formula  space group  case  functional  Bader charge of the Ta atom in charge state +3 [e]  Bader charge of the Ta atom in charge state +2 [e]  Bader charge of the Ta atom in charge state +1 [e]  Bader charge of the Ta atom in charge state 0 [e]  Bader charge of the Ta atom in charge state -1 [e]
magnesium aluminum oxide spinel  Fd-3m  Ta dopant on a Mg site  r2SCAN  2.92  2.51  2.03  1.46  0.87